Crystal & Space group & Method & Formation enthalpy [eV atom⁻¹] \\
\hline
Rb3AsTeSeS2 & P21/c & HSE06 & -0.89 \\
Ba2NiIrO6 & Fm-3m & r2SCAN+U & -2.00 \\
Zn$_{3}$WO$_{6}$ & Pa$\bar{3}$ & r2SCAN & -1.87 \\
Mn$_{2}$PbAs & P$\bar{3}$m1 & r2SCAN & -0.16 \\